Within PET-OMat-S (machine-learned potential), Al7PAs5Sb in R3m is found to have an elastic tensor component C44 of 33.30 GPa, a Poisson's ratio (Hill) of 0.258, an empirical Vickers hardness estimate of 5.646 GPa, a polycrystalline longitudinal sound velocity of 5.693 km/s, a vt (polycrystal) of 3.251 km/s and a Debye temperature ΘD from the average sound velocity of 372.8 K.
Within EAM (force field), Pt2AuCu in P4mm is found to have an atomic volume of 14.6 Å3/atom.